{"formula": "c-BP", "xc": "DFT (PBE)", "lattice constant a [Å]": 4.545, "density [g/cm³]": 2.955, "mean distance to the nearest neighbour [Å]": 1.968, "shortest distance between two atoms [Å]": 1.968, "experiment": "a = 4.538 Å (zincblende, 298 K), density = 2.97 g/cm³ (cubic, theoretical density)"}
{"formula": "orthorhombic MoGe₂", "case": "(100) face, 9.5 Å slab", "xc": "DFT (PBE)", "density of states within about 0.2 eV of the Fermi level [states/eV per atom]": 0.568}